Cs₃Fe₄Co₂As₆ (space group Immm) by DFT-r2SCAN => largest local moment 2.76 Bohr magnetons, μ_0M 0.00 T, absolute value of the spin polarization at E_F 0.00 %
V₄S₇ (space group P2₁/m) by DFT-r2SCAN (remark: the magnetic order is undecided) => largest local moment 1.43 Bohr magnetons, μ_0M 0.26 T, absolute value of the spin polarization at E_F 100 %, FM stabilisation energy against the most favourable competing order 3 meV per magnetic atom
Fe₃CoSi₄ (space group P2₁) by DFT-r2SCAN (remark: the magnetic order is undecided) => largest local moment 0.62 Bohr magnetons, μ_0M 0.14 T, absolute value of the spin polarization at E_F 5 %, FM stabilisation energy against the most favourable competing order 0.0 meV per magnetic atom
TiGeVO₆ (space group P-42₁m) by r²SCAN+U => largest local moment 0.82 Bohr magnetons, μ_0M 0.00 T, FM stabilisation energy against the most favourable competing order -15 meV per magnetic atom
KNiO₂ (space group Pmmn) by r²SCAN+U => largest local moment 1.78 Bohr magnetons, μ_0M 0.00 T, FM stabilisation energy against the most favourable competing order -129 meV per magnetic atom
ZrTi₄Mo (space group P-3m1) by DFT-r2SCAN => largest local moment 1.07 Bohr magnetons, μ_0M 0.00 T, absolute value of the spin polarization at E_F 0.00 %
CaSm₂Ni₂ (space group R-3m) by DFT-r2SCAN (remark: 4f moments left out; the magnetic order is undecided) => largest local moment 0.31 Bohr magnetons, μ_0M 0.01 T, absolute value of the spin polarization at E_F 18 %
Mn₂FeO₃ (space group C2/m) by r²SCAN+U => largest local moment 4.22 Bohr magnetons, μ_0M 0.00 T, FM stabilisation energy against the most favourable competing order -69 meV per magnetic atom
BaSr₃Mn₄O₁₂ (space group R-3m) by DFT-r2SCAN => largest local moment 2.40 Bohr magnetons, μ_0M 0.00 T, FM stabilisation energy against the most favourable competing order -102 meV per magnetic atom
Sr4Ti4N7 (space group P-42m) by DFT-r2SCAN (remark: the magnetic order is undecided) => largest local moment 0.14 Bohr magnetons, μ_0M 0.05 T, absolute value of the spin polarization at E_F 14 %
Co₆Al₅Si (space group Cmmm) by DFT-r2SCAN => largest local moment 0.68 Bohr magnetons, μ_0M 0.00 T, absolute value of the spin polarization at E_F 0.00 %, FM stabilisation energy against the most favourable competing order -23 meV per magnetic atom
TiAu₃ (space group I4/mmm) by DFT-PBEsol (remark: the magnetic order is undecided) => largest local moment 0.25 Bohr magnetons, μ_0M 0.00 T, absolute value of the spin polarization at E_F 0.00 %, FM stabilisation energy against the most favourable competing order -2 meV per magnetic atom